DFT results

Compound; Symmetry; Functional; Modulus of elasticity in shear [GPa]; E-modulus [GPa]
triclinic dipotassium tetraborate; P-1; r2SCAN; 25; 63